Task: estimate the r²SCAN result for a vacancy of S next to a vacancy of S in zinc-blende ZnS [F-43m] (charge -2) (remark: such values missed their lab check, which had only other elements).
Answer: initial-state S 2p binding-energy shift from the perfect crystal (mean over 2 atoms 4.9 Å from the defect's centre, the higher in value of 2 sorts there) -0.65 eV and initial-state S 2p binding-energy shift from the perfect crystal (mean over 2 atoms 5.0 Å from the defect's centre) -0.74 eV